At the RPBE//rev-vdW-DF2 level, layer of Ta adatoms on the Si-terminated (10-12) surface of TaSi2 (1.53 nm² cell) (remark: not checked against measurements; lies above a mixture of thinner and denser layers in rev-vdW-DF2) shows an adlayer formation energy per adsorbate at 2.0/nm², with bulk Ta as the reference state of 0.62 eV.
At the transition-state theory on rev-vdW-DF2//r2SCAN+rVV10 level, bis(2,4-dimethylpentadienyl)ruthenium adsorbed on a full inhibitor layer of butanethiol (bound by BuSH → C4H9S* + ½ H2; 5.7 per nm²), less one molecule per cell, on Ru(0001) (clean surface) (1.57 nm² cell, gas at 10 Pa) (remark: not checked against measurements; with estimated vibrations) shows a common logarithm of the fraction of sites occupied by the intact molecule at equilibrium at 250 °C, disregarding reactions of -10.3.
At the CCSD(T)//ωB97X-D3(BJ) level, the C2F5⁻ + H dissociation channel of electron attachment to an isolated C2HF5 molecule (parent molecule: pentafluoroethane) (remark: not checked against measurements) shows a thermochemical threshold at 0 K of 2.50 eV.
At the r2SCAN+rVV10 level, an O atom (in O2; bonded to O, and to Si of the surface) of reacted O2 (turned into CH3O2 (with CH3 from the slab, on Si)) on (101) surface of α-cristobalite SiO2 with Si-CH3 groups at a coverage of 4.9 nm⁻² (coverage 0.61 per nm²) (remark: other products may be lower) shows a d(O–O) of 1.47 Å, a length of the O-Si bond to the substrate of 1.66 Å and a height above the topmost non-hydrogen atom of the adsorbate-free surface of -0.8 Å.
At the HISS level, the oxygen vacancy after F addition in the near-interface region of Al2O3 (amorphous) on In2O3(001) (bixbyite) (0.0 Å into the bixbyite In2O3 from interface 1) (remark: one site in one model; shallow levels aren't counted) shows a lowest-energy charge state throughout the gap of In2O3 (bixbyite) of 1 e.
According to HSE06 hybrid DFT, Pca21-phase ZrO2 doped with 6.25% Gd and 6.25% Ga (cation-site basis) and containing 3.12% compensating O vacancies (O-site basis) (stress-free, one quasi-random Zr28Gd2Ga2O62 cell) has a mean static dielectric constant at fixed strain of 35.2, a low-frequency dielectric constant along [100], the long axis, at constant strain of 20.3, a κ along b (static, fixed strain) of 26.6 and a static dielectric constant parallel to the polarization axis c at constant strain of 58.9.
According to ωB97M-V//r2SCAN+rVV10, the reaction ZnCl2(DME)* + 2 H* (on O) → Zn vacancy holding 2 H + ZnCl2(DME)(g) (DME = 1,2-dimethoxyethane) at a top Zn atom (originally bonded to 3 O) on pristine wurtzite ZnO(10-10) (1.34 nm² cell) (remark: not checked against measurements; a state may be metastable) has a desorption energy of the etching product of 3.35 eV.
According to RPBE at r2SCAN's lattice, a N–Y defect pair (N_O–Y_Hf) in monoclinic HfO2 (charge +4, at a 3-fold site of O, C1 symmetry, local vibrational mode: the highest of 3, mainly a stretch of O-N) (remark: its lab check passed, but had no case like this) has a harmonic wavenumber of 1296 cm^-1.
According to binary-encounter-Bethe (BEB) theory on Hartree-Fock orbitals with an ωB97M-V threshold, gaseous AlMe2I (name: iododimethylaluminium) (remark: not checked against measurements) has a total ionization cross section at an incident electron energy of 70 eV of 14.1 Å², a total ionization cross section at an incident electron energy of 100 eV of 13.1 Å², a total ionization cross section at an incident electron energy of 200 eV of 9.81 Å², a total ionization cross section at an incident electron energy of 500 eV of 5.49 Å² and a total ionization cross section at an incident electron energy of 1000 eV of 3.26 Å².
At the HISS level, N on the O site (N_O) in Ga1 In1 O4 Zn1 (P2/m, no. 10) (with its cations ordered, on the O site with 2 Ga + 2 Zn neighbours at a mean 2.03 Å, net spin 2 μB at charge +1 and 1 μB at charge 0, in a metastable form at charge +1) (remark: one charge is never the lowest (negative U); such values missed their lab check) shows a classical (Franck-Condon) emission energy for radiative electron capture at charge +1 of 1.96 eV and an E_abs for hole photoemission to the valence band from q = +1 (vertical) of 2.08 eV.
At the LC-ωPBE-D3(BJ)/SMD//B3LYP-D4 level, Ge–H bond oxidation in GeH(GeH3)2-H (Ge cluster model) by aqueous HO2⁻ (4 further explicit waters, etchant at 1 mol/L, one-step oxidation) (remark: this method missed its lab check; the change with temperature is unreliable; B3LYP-D4 and ωB97M-V disagree, so the saddle may be misplaced; ωB97M-V's barriers for Ge and SiGe are far above those from measured etch rates) shows a decadic logarithm of the Eyring–Polanyi rate per bond in s⁻¹ at 80 °C with etchant at 1 mol dm⁻³ of -11.2.
At the HSE06 on r2SCAN geometries level, an H atom (of a hydroxyl; nearest O at 0.979 and 2.02 Å; its O has In at 2.10 Å (which has 4 O), In at 2.26 Å (6 O)) at interstitial H (charge +1; as a hydroxyl; nearest metals Zn at 2.5 Å, Zn at 2.6 Å, In at 2.6 Å, In at 2.6 Å and In at 2.8 Å) in non-crystalline In–Ga–Zn oxide with [In]:[Ga]:[Zn] = 5:1:6 (remark: such values missed their lab check, which had only other elements; a learned potential made the glass) shows a ²H QCC (C_Q) of 0.258 MHz and an electric field gradient asymmetry parameter of 0.05.
According to detailed balance with unit sticking on RPBE//rev-vdW-DF2, Al(CH3CH(CH2)CH3)I2 adsorbed on Al-terminated Al3Ti(110) (remark: the same calculation in rev-vdW-DF2 missed its lab check on binding energies; an adsorbate has partly split; some starts fell apart, so it may be short-lived) has a common logarithm of the desorption rate coefficient k_des in s⁻¹ at 200 °C of 9.9, a common logarithm of the desorption rate coefficient k_des in s⁻¹ at 300 °C of 11.3 and a common logarithm of the desorption rate coefficient k_des in s⁻¹ at 400 °C of 12.2.
At the r2SCAN-D4/SMD//B3LYP-D4 level, the aqueous oxidation of the Si-H bond of Si(NH2)3-H (a cluster model of hydrogen-rich nitride or polysilazane) by H2O2 (3 further explicit waters, etchant at 1 mol/L, an alternative to the lowest path found, multistep oxidation) (remark: this method missed its lab check; the vibrations don't confirm a saddle) shows a Gibbs free energy of activation ΔG‡ at 25 °C for the greatest climb from the reactants or any previously reached minimum of 44.3 kJ/mol.
According to BEEF-vdW on rescaled rev-vdW-DF2 geometries, substitutional C at the Al site 4.3 Å below the Al/Rh-terminated RhAl(110) surface (C relaxes off the site) (remark: the same calculation in rev-vdW-DF2 missed its lab check on pure metals) has a substitution energy E_subst with CH4 gas minus 2 H2 as the C source and solid Al as the Al sink of 6.46 eV.
At the scalar-relativistic r2SCAN level, the F + F system (two neutral atoms in free space) (lowest electronic state found, the interaction energy over the bare nuclei's repulsion) (remark: not checked against measurements) shows a screening function at an interatomic distance of 0.3 Å of 0.222, a screening function at an interatomic distance of 0.35 Å of 0.179, a screening function at an interatomic distance of 0.4 Å of 0.143, a screening function at an interatomic distance of 0.45 Å of 0.114, a screening function at an interatomic distance of 0.5 Å of 0.0904 and a screening function at an interatomic distance of 0.6 Å of 0.0562.